Calculated properties

compound & case & theory & result \\
\hline
the gas-phase ligand exchange Cu(P(CH3)3)(acac) + BH3 → CuH(P(CH3)3) + BH2OC(CH3)(CHC(CH3)(O)) & acac: acetylacetonate & ωB97X-D3(BJ) & reacting Cu-O bond length in reactant 1 1.99 Å; Mayer bond index for the Cu-O bond that reacts in the first reactant 0.83; Hirshfeld charge of Cu in the first reactant 0.29 e; B–H interatomic distance for the bond undergoing reaction in the second reactant 1.20 Å; B-H Mayer BO (reacting bond, reactant 2) 0.98; Hirshfeld charge on B in the second reactant 0.18 e \\
gaseous Cu(dmae)2 & name: bis(2-dimethylaminoethoxo)copper & ωB97X-D3(BJ) & center-to-ligand Cu-O separation 1.878 Å; center-to-ligand Cu-N separation 2.064 Å; θ_N-Cu-N 179 °; minimum N-Cu-O angle 87 °; largest angle subtended at Cu by N and O 93 °; θ_O-Cu-O 176 ° \\